{"formula": "4H-carborundum", "case": "Au_{Si}, 4H polytype, charge -2, spin 1/2, on the hexagonal site of Si, about Cs symmetry, nucleus: C with 4 Si at 1.87 to 1.90 Å, 4.79 Å from the atom with the most spin, mean of 4 alike", "xc": "HSE06", "isotropic HFCC for ¹³C [MHz]": 4.76, "¹³C anisotropic hyperfine parameter b (A∥ = a + 2b) [MHz]": 1.18, "spin-up minus spin-down electron count in the atom's Voronoi cell [electrons]": 0.010, "PAW-sphere s spin population of the atom [electrons]": 0.001, "integrated p spin density inside the atomic PAW sphere [electrons]": 0.005}
{"formula": "gas-phase protolysis Pt(CH3)3Cp + HCOOH → Pt(HCOO)(CH3)3 + CpH", "xc": "ωB97M-V//ωB97X-D3(BJ)", "remark": "this method missed its lab check on transition metals' reaction enthalpies", "enthalpy change from reactants to products at 298 K [kJ/mol]": 48.7, "Gibbs free energy of the products relative to the reactants at 100 °C and 1 bar [kJ/mol]": 48.5, "Gibbs free energy of the products relative to the reactants at 200 °C and 1 bar [kJ/mol]": 48.1, "Gibbs free energy of the products relative to the reactants at 300 °C and 1 bar [kJ/mol]": 47.6, "Gibbs free energy of the products relative to the reactants at 400 °C and 1 bar [kJ/mol]": 47.1}